First-principles data

When the etch step (*Si)2(*SiH)SiH + Br2(g) → (*Si)2(*SiH)SiBr + HBr(g) (Br2 replacing H) on Si(100)-(2×1), with one H on each dimer atom (1.18 nm² cell) is calculated with r2SCAN+rVV10 (remark: not checked against measurements; other bonds change too), the energy change of reaction, separated reactants to products after desorption is -1.97 eV, the reaction energy from the separated reactants to the adsorbed products, before desorption is -2.17 eV and the desorption energy of the gaseous reaction product is 0.20 eV.
When the dissociation step *NH2NH → *NH2 + *NH on the (111) facet of Ir is calculated with optB88-vdW//rev-vdW-DF2 (remark: not checked against measurements), the reaction energy for separately adsorbed reactants and products is -1.07 eV.
When the etch step *OH + *OH → *O + H2O(g) (H2O forming from OH and a neighbouring OH; once the site has reacted with 2 HF) on clean (0001)-oriented α-Al2O3 slab (1.37 nm² cell) is calculated with RPBE//r2SCAN+rVV10 (remark: not checked against measurements; the initial surface may have a lower form), the reaction energy to the separated products is 1.66 eV and the reaction energy excluding product desorption is 1.11 eV.
When the reaction Al(CH2CHCH2)(N(CH3)2)2* → Al(CH2CHCH2)(N(CH3)2)* + N(CH3)2* on Al/Co-terminated CoAl(110) is calculated with RPBE//rev-vdW-DF2 (remark: this method puts whole depositions too far uphill; the program warned about an electronic state), the reaction energy for separately adsorbed reactants and products is 0.24 eV.
When the H-elimination step cyclo[CCHCHCHCH]* → cyclo[CCCHCHCH]* + H* on an Al3Sc(111) slab with Al/Sc termination is calculated with r2SCAN+rVV10//rev-vdW-DF2 (remark: not checked against measurements), the reaction energy for separately adsorbed reactants and products is -0.16 eV.
We ran r2SCAN+rVV10//rev-vdW-DF2 on Cl atom transfer from adsorbed SiCl2CH3 to the Si-terminated NiSi2(111) surface, leaving SiClCH3* (remark: not checked against measurements) and found that its reaction energy for separately adsorbed reactants and products is 0.20 eV.
When the etch step *CuF + *F → CuF2(g) (the Cu is an adatom, and takes F from the terrace) on Cu(100) with 3.9×10¹⁴ cm⁻² F adsorbed on the terrace (1.01 nm² cell) is calculated with r2SCAN+rVV10 (remark: not checked against measurements; the open-shell product is less sure), the reaction energy to the separated products is 3.24 eV and the desorption energy of the gaseous reaction product is 3.42 eV.
We ran RPBE//rev-vdW-DF2 on the reaction MoO(PhEt)* → MoO* + PhEt* on Mo(110) (PhEt: ethylbenzene) (remark: this method puts whole depositions too far uphill) and found that its reaction energy for separately adsorbed reactants and products is 0.15 eV.